Calculated properties

Q: What does one-shot HSE06 on r²SCAN+rVV10 orbitals and geometries give for a free-standing HfO₂ slab (parent phase: antipolar orthorhombic Pbca, orientation: (211), cation layers: 5) (indexed on a 10.0 × 5.2 × 5.0 Å cell, with 4 H2O taken up on each face per 89 Å² cell) (remark: not checked against measurements; sensitive to the arrangement of H)?
A: The change in ionisation energy from the bare film (from the bulk band edge, mean of both faces) is -0.94 eV.